PET-OMAD-S (machine-learned potential) predicts that Mo<sub>3</sub>In (Pm-3n, #223) has a volume of 16.1 Å³ per atom.